Computed values

Zr2Ge (P-62m) was studied in AM05, where its density of states N(E) averaged over approximately EF ± 0.4 eV equals 0.746 states/eV per atom.
Within rMS-RPBEl, a neutral native In interstitial in BaIn3Pt (P4/nmm) (30-atom simulation cell) is found to have a density of states N(E) averaged over approximately EF ± 0.4 eV of 0.465 states/eV per atom.